DFT results

Task: estimate the r²SCAN result for WMoRuNi in P-1.
Answer: volume 13.8 Å³ per atom

Task: estimate the vdW-DF2 result for TlMgGaCl6 in P312, #149.
Answer: lowest optical phonon at the zone centre (negative if imaginary) 41.94 cm⁻¹

Q: What does PBEsol give for WC-type niobium mononitride (+4.5% shear strain between [11-20] and [1-100]) (remark: doubtful)?
A: The resistivity at 300 K is 21.3 μΩ cm.
Measurements on unstrained NbN (phase not stated) find a resistivity of 78 μΩ cm.

Q: What does HSE06 give for ordered Cd0.8Hg0.2Se in R3m, #160?
A: The computed band gap is 0.94 eV.